Simulation summary

Task: estimate the r²SCAN result for V2Mn3Si in Cmmm.
Answer: vanadium 3d density of states at the Fermi energy per eV per vanadium atom 0.29, manganese 3d density of states at the Fermi energy per eV per manganese atom 0.29 and silicon 3p density of states at the Fermi energy per eV per silicon atom 0.17